DFT results

formula & symmetry & method & result \\
\hline
HfZrSnSe6 & P3m1 & PBE+D3(BJ) & ρ 6.420 g/cm^3; mean nearest-neighbor separation 2.692 Å; unit-cell parameter a 3.761 Å; unit cell dimension c 18.21 Å; average distance from the Se site to its 3 nearest neighbors 2.692 Å \\
ordered Al0.75Ga0.25N & P3m1 & DFT-PBEsol & ρ 4.013 g/cm^3; mean nearest-neighbor separation 1.903 Å; unit-cell parameter a 3.130 Å; unit cell dimension c 10.08 Å; average distance from the Al site to its 4 nearest neighbors 1.899 Å \\
Cs2GeBrI5 & I4mm & DFT (LDA) & ρ 5.299 g/cm^3; mean nearest-neighbor separation 2.934 Å; unit-cell parameter a 7.686 Å; unit cell dimension c 11.17 Å; average distance from the Ge site to its 6 nearest neighbors 2.700 Å \\
Cd3BeS2Se2 & Cmm2 & DFT-PBEsol & ρ 5.095 g/cm^3; mean nearest-neighbor separation 2.317 Å; unit-cell parameter a 8.001 Å; cell parameter along the b axis 8.125 Å; unit cell dimension c 5.698 Å; average distance from the Be site to its 4 nearest neighbors 2.199 Å \\
TiMo2CN2 & P-3m1 & DFT-PBEsol & ρ 7.925 g/cm^3; mean nearest-neighbor separation 2.126 Å; unit-cell parameter a 3.006 Å; unit cell dimension c 7.493 Å; average distance from the Mo site to its 6 nearest neighbors 2.165 Å \\
CSn9 & I-4 & DFT-r2SCAN & ρ 5.913 g/cm^3; mean nearest-neighbor separation 2.527 Å; unit-cell parameter a 9.831 Å; unit cell dimension c 6.279 Å \\
GaAl5N3As3 & P3m1 & DFT-PBEsol & ρ 4.109 g/cm^3; mean nearest-neighbor separation 2.066 Å; unit-cell parameter a 3.538 Å; unit cell dimension c 17.57 Å; average distance from the As site to its 4 nearest neighbors 2.358 Å \\
AuZn3 & Pm-3m & DFT-PBEsol & ρ 11.19 g/cm^3; mean nearest-neighbor separation 2.742 Å; unit-cell parameter a 3.878 Å; average distance from the Zn site to its 12 nearest neighbors 2.742 Å \\